| formula | symmetry | case | functional | remark | substitution energy [eV] |
|---|---|---|---|---|---|
| BiTeO4 | P1 | Sb substituting for Te (3-fold site), 1 in 8 | DFT-r2SCAN | - | 0.18 |
| Cs2Cd2AsBi | P4mm | Ga on the Cd site (Ga_Cd), 1 of 8 replaced | vdW-DF-C09 | doubtful: it includes the strain energy of another functional's geometry | 0.18 |